First-principles data

Experiment gives undoped Al2O3 (α (sapphire), R-3c) a band gap of 8.8 eV.
Q: What does MS-PBEl give for substitutional F on the O site (F_{O}) (site 8 of 9) in aluminum(III) oxide in Pm (on 1 of 18 sublattice sites)?
A: The theoretical widest band gap in the vicinity of the Fermi level is 3.774 eV and the theoretical highest occupied to lowest unoccupied eigenvalue gap is 0.000 eV.

Experimentally, undoped CdP2 (phase not stated) has a band gap of 2.02 eV.
Task: estimate the HSE06 hybrid DFT result for substitutional B on the P site (B_{P}) (site 2 of 2) in cadmium diphosphide in Pna2_1 (on 1 of 16 sublattice sites).
Answer: theoretical widest band gap in the vicinity of the Fermi level 1.029 eV and theoretical highest occupied to lowest unoccupied eigenvalue gap 1.029 eV